Simulation summary

We ran PBE on triclinic Tl4Ta2S11 (thallium tantalum sulfide) [P-1] and found that its calculated minimum direct band gap is 1.55 eV.